Calculated properties

We ran r2SCAN+U on LiCuV2O6 [P-1] and found that its net spin moment is 0.0 μ_B/atom.

When YNiPt [#74] is calculated with the RPA on formation and cohesion (on r2SCAN's orbitals), the formation energy from exact exchange plus RPA correlation (EXX+RPA) is -0.86 eV atom⁻¹ and the E_coh (RPA) is 5.56 eV atom⁻¹.

When the (100) surface of Cr3TeSe2 [Cmcm] is calculated with r2SCAN+rVV10, the work function Φ is 4.4 eV.

When MnAl₂ [#164] is calculated with the learned potential PET-OMATPES, at its own relaxed structure and not DFT's, the V_0 (MLIP-relaxed structure) is 14.35 Å3/atom, the formation energy from a machine learning potential at its own optimized geometries is -0.166 eV atom⁻¹ and the ΔE_MLIP vs. competing phases (all phases MLIP-relaxed) is 125 meV atom⁻¹.